formula	space group	case	theory	remark	result
hydrogen-free silicon oxycarbide glass with 9 atomic percent carbon (simulated as Si₄₂C₁₀O₆₄)	-	reaction Si-C + HBr → Si-Br + H-C of one molecule with one Si-C bond, at a 1.89 Å scissile bond chosen as representative, where the attacked silicon has 2 O and 2 C ligands and the leaving carbon binds 4 Si, its other bonds at 82°, 112° and 120° to this one	r²SCAN+rVV10	barely checked against measurements; the glass is a bond-switching model; probably about 0.2 eV too low, to judge by coupled cluster on molecules	transition-state energy (relative to the free gas and the empty glass) 2.94 eV; activation barrier (from the molecule's lowest state beside the bond) 3.37 eV
orthorhombic Hf0.5Zr0.5O2(100) on amorphous SiO2	-	O vacancy with added 2 F (charge 0; 0.7 Å into the orthorhombic Hf0.5Zr0.5O2 from the interface; nearest its centre are F at 0.9 Å, F at 1.4 Å and Zr at 1.8 Å) in a stack	PBEsol on HSE06 geometries	atoms' shifts narrowly missed their lab check; one small model of the interface; the alloy is an ordered stand-in	initial-state Si 2p binding-energy shift caused by the defect (one atom 3.4 Å from the defect's centre, the higher in value of 2 sorts there) -0.02 eV; initial-state Hf 4f binding-energy shift caused by the defect (one atom 3.5 Å from the defect's centre) 0.08 eV; initial-state O 1s binding-energy shift caused by the defect (one atom 3.7 Å from the defect's centre) -0.99 eV; initial-state Hf 4f binding-energy shift caused by the defect (one atom 4.2 Å from the defect's centre) -0.18 eV; initial-state O 1s binding-energy shift caused by the defect (one atom 4.3 Å from the defect's centre) -0.22 eV
clean Rh(111) surface	-	C atom (in CH2O; bonded to 2 H and O, and to Rh of the surface) of the adsorbed product of the step OMe* → H2C=O* + H* (earlier: OMe is adsorbed alone), surface concentration Γ = 1.01 nm⁻²	PBEsol ΔSCF on r²SCAN+rVV10 geometries	the product may have lower forms	core-level C 1s binding energy (from the Fermi level, calibrated to one measured line) 284.54 eV
gaseous Sb(OH)(OiPr)2	-	name: hydroxodiisopropoxoantimony	ωB97M-V//ωB97X-D3(BJ)	-	O 2p share of the orbital emptied by vertical ionization 56 %; Sb 5p share of the orbital emptied by vertical ionization 14 %; C 2p share of the orbital emptied by vertical ionization 12 %; Sb 5s share of the orbital emptied by vertical ionization 11 %; root-mean-square radius of the orbital emptied by vertical ionization 2.1 Å
bare (1̄11) surface of monoclinic HfO₂	-	surface Hf atom (bonded to 6 O, and to Cl of the adsorbate; 1.3 Å below the adsorbate-free surface's top heavy atom; one of 4 alike) beside reacted PCl3 (split into Cl2P (on Hf and O) and Cl (on Hf)), surface concentration Γ = 0.76 nm⁻²	HSE06 ΔSCF on r²SCAN+rVV10 geometries	its lab check passed, but had no case like this; its calibration, in a metal, may not carry over; other products may be lower; less sure for a transition metal in a compound	core-level Hf 4f7/2 binding energy (from the vacuum level of the adsorbate-free surface, calibrated to one measured line) 21.68 eV
Ge	No. 227	Pd interstitial at the perfect screw (0°) dislocation, Burgers vector 1/2⟨110⟩, line along ⟨110⟩, core structure: glide set, reconstructed with a double period, one defect per 16.1 Å of line	r2SCAN	this method missed its lab check in Si	binding energy to the dislocation (positive if they attract, Fermi level 0.05 eV above the valence band) 1.19 eV; binding energy to the dislocation (positive if they attract, Fermi level 0.15 eV above the valence band) 1.19 eV
gaseous Nb(SiMe3)Cl4	-	name: tetrachloro(trimethylsilyl)niobium	G0W0@ωB97X-D3(BJ)//ωB97X-D3(BJ)	not checked against measurements	binding energy of occupied level 19 (counted from the highest, with levels of like energy grouped) 24.6 eV; binding energy of occupied level 20 (counted from the highest, with levels of like energy grouped) 25.1 eV
α-quartz SiO2(0001) with 9.7 geminal silanols per nm²	-	etch step (*O)SiF3 + SF4(g) → *OSF3 + SiF4(g) (SF4 breaking the last Si-O back bond; once the site has reacted with 1 HF), 1.44 nm² cell	r²SCAN+rVV10	-	length of the new O-S bond in the product 1.70 Å
AlN	No. 186	Al-site Ca at an a+c mixed threading dislocation (TMD), Burgers vector b = 1/3⟨11-23⟩, ξ ∥ [0001], glide plane (11̄00), most stable core structure found, defect spacing of 10.0 Å along the dislocation line	HSE06 on r²SCAN geometries	the same calculation in r2SCAN missed its lab check in Si; may not be converged with the cell's size	binding energy to the dislocation (positive if they attract, Fermi level 1.35 eV above the valence band) 3.67 eV; binding energy to the dislocation (positive if they attract, Fermi level 4.15 eV above the valence band) 2.90 eV
V_O near the HfO₂/InP(001) interface (In-terminated InP)	-	0.3 Å into the amorphous HfO2 from interface 1, the upper cation-terminated (001) face of InP against HfO2, at a site bonded to 1 Hf + 2 In	HISS	one site in one model; includes a wider rearrangement of the stack; not converged with the cell's size; a lower structure may be missing; the same calculation in HSE06 missed its lab check	transition level above valence band of InP (+2/0) 1.54 eV
beta-SiC	-	Ru incorporated on the Si sublattice (RuSi), total magnetic moment 1 μB for q = +1 and 0 μB for q = 0	DD-r²SCAN	-	mass-weighted displacement ΔQ between the charge states (+1/0) 0.48 amu^½ Å; largest displacement of an atom between the charge states (+1/0) 0.03 Å
amorphous Ga2O3	-	O atom (of a hydroxyl; neighbours Ga at 1.92 Å (which has 5 O), Ga at 1.96 Å (3 O); H at 0.976 Å; 0.98 Å from the defect) at interstitial H (charge -1; as a hydroxyl; nearest metals Ga at 2.4 Å, Ga at 2.5 Å, Ga at 2.7 Å, Ga at 2.9 Å and Ga at 3.2 Å)	LAK on r²SCAN geometries	such values missed their lab check; a learned potential made the glass; metals trap two of the electrons; includes a lasting rearrangement of the glass; the sign means little, as η is near 1	quadrupole coupling C_Q of ¹⁷O 6.17 MHz; field-gradient asymmetry η 0.93